DFT results

## ordered Hf0.5Zr0.5O2 in P21, Pb at the Hf position (PbHf), alloy with ordered site occupancies
DD-RSH-CAM results
remark: spin-orbit coupling matters here, and is left out
ε(0/2-) − Ev: 3.71 eV
Ec − ε(0/2-): 3.01 eV

## rutile GeO2, Ag at the Ge position (AgGe), total magnetization (μB): 0 for q = +1, 1 for q = 0, metastable minimum for q = +1
DD-r2SCAN results
ε(1+/0) − Ev: 1.19 eV
Ec − ε(1+/0): 3.81 eV

## Co interstitial in a-GeO2, averaged over the lowest-energy site in each cell
PBEsol on r2SCAN geometries results
remark: not checked against measurements; a learned potential made the glass; inside a band
ε(3+/2+) − Ev: -0.06 eV

## zircon (ZrSiO4), Al at the Si position (AlSi), net spin moment: 2 μB for charge +1, 1 μB for charge 0
HISS results
remark: the same atoms are lower as another defect; this method missed its lab check
ε(1+/0) − Ev: 0.78 eV
Ec − ε(1+/0): 6.63 eV